compound  symmetry  functional  result
Hg2NpBr4  P-1  r2SCAN+U  band centre from the valence band top (filled shells, Br 4p) -2.55 eV
C$_{11}$H$_{12}$N$_{2}$S  P$\bar{1}$, no. 2  r2SCAN+rVV10  electron mass (at 20° from [01−1]) 2.7 m_e; electron mass (at 22° from the normal to the ac plane) 12 m_e; electron mass (at 6° from a) 16 m_e
C$_{2}$H$_{6}$NI$_{2}$  P$\bar{1}$, no. 2  r2SCAN+rVV10  elastic constant (C24) 1.5 GPa; elastic constant (C25) -1.9 GPa; elastic constant (C26) 0.8 GPa; elastic constant (C34) 0.4 GPa; elastic constant (C35) 3.7 GPa; elastic constant (C36) -1.8 GPa
Cu$_{5}$Pd$_{4}$Pt  P4/mmm, no. 123  r2SCAN  formation energy -0.13 eV/atom
Ga$_{2}$Mg$_{3}$Zn$_{4}$  C2/m, no. 12  r2SCAN  elastic constant (C11) 100 GPa; elastic constant (C12) 36.9 GPa; elastic constant (C13) 62.4 GPa; elastic constant (C22) 143 GPa; elastic constant (C23) 44.6 GPa; elastic constant (C33) 72.0 GPa
AuBaScTe$_{3}$  P2$_{1}$/m, no. 11  r2SCAN+rVV10  formation energy -1.32 eV/atom
Ba$_{6}$Br$_{2}$ClN$_{3}$  P$\bar{3}$m1, no. 164  r2SCAN+rVV10  hole mass (in the ab plane) 1.9 m_e; hole mass (along c) 3.7 m_e
LiS$_{2}$Tb  R$\bar{3}$m, no. 166  r2SCAN  quadrupole coupling size (S) 0.492 MHz; highest NQR line (S) 0.246 MHz